With GGA-PBEsol, we obtain for the (101) face of Y-Ag-In compound Y5AgIn4 (P4/mmm, No. 123) (10.5-Å-thick slab) a work function of 3.68 eV.
With mTASK, we obtain for the (100) face of ordered Ti2In0.5Ga0.5 (C2/m, No. 12) (13.5-Å-thick slab) a work function of 2.85 eV.